Calculated properties

Compound  Space group  Functional  Result
K3La3S3TeSe2  Cm  r2SCAN meta-GGA  average distance from Se to its 6 nearest neighbors 3.203 Å; average distance from Te to its 6 nearest neighbors 3.301 Å
monoclinic La3NOSe2  C2/m  r2SCAN meta-GGA  average distance from Se to its 6 nearest neighbors 3.205 Å
orthorhombic CaMg2SeS2  Immm  r2SCAN meta-GGA  average distance from Se to its 6 nearest neighbors 2.782 Å
Pb3SnSe4  C2/m  r2SCAN meta-GGA  average distance from Se to its 6 nearest neighbors 3.070 Å